DFT results

- double perovskite La₂MgTiO₆: r²SCAN rigidity modulus 91 GPa, Young's modulus 229 GPa
- As2TeSe2 [C2/m]: r²SCAN rigidity modulus 12 GPa, Young's modulus 30 GPa
- CsMgI3 [P63/mmc]: r2SCAN+rVV10 rigidity modulus 5 GPa, Young's modulus 13 GPa
- cubic cesium cobalt fluoride (Cs₂CoF₆) [#225]: r²SCAN rigidity modulus 8 GPa, Young's modulus 20 GPa
- half-Heusler ScPdSb [#216]: r2SCAN+rVV10 rigidity modulus 52 GPa, Young's modulus 135 GPa
- cubic intermetallic W₇Cr [#229]: r²SCAN rigidity modulus 155 GPa, Young's modulus 397 GPa
- tetragonal palladium germanide (Pd₃Ge) [#140]: r²SCAN rigidity modulus 48 GPa, Young's modulus 131 GPa
- MgNiGe2O6 [C2/c]: r2SCAN+U rigidity modulus 71 GPa, Young's modulus 182 GPa
- rhombohedral potassium copper phosphide (K₃Cu₃P₂) [#166]: r²SCAN rigidity modulus 14 GPa, Young's modulus 36 GPa
- La2InN [Cmcm]: r²SCAN rigidity modulus 32 GPa, Young's modulus 83 GPa
- monoclinic lanthanum tin telluride (La₂SnTe) [#15]: r²SCAN rigidity modulus 28 GPa, Young's modulus 72 GPa
- orthorhombic scandium telluride (ScTe₂) [#71]: r2SCAN+rVV10 rigidity modulus 28 GPa, Young's modulus 73 GPa
- TiV2C2 [R-3m]: r²SCAN rigidity modulus 140 GPa, Young's modulus 351 GPa
- trigonal sodium lanthanum oxide (Na₃LaO₃) [#162]: r²SCAN rigidity modulus 33 GPa, Young's modulus 85 GPa
- cubic lithium calcium antimonide (LiCaSb) [#216]: r²SCAN rigidity modulus 16 GPa, Young's modulus 40 GPa
- hexagonal zirconium titanium boride (ZrTiB₄) [#191]: r²SCAN rigidity modulus 250 GPa, Young's modulus 562 GPa